tetragonal MgRb2I4 (#139) by r²SCAN => calculated VBM–CBM gap 3.18 eV
orthorhombic Pt2Ta (#63), (001) face, film 9.5 angstroms in thickness by GGA-PBEsol => calculated VBM–CBM gap 0.00 eV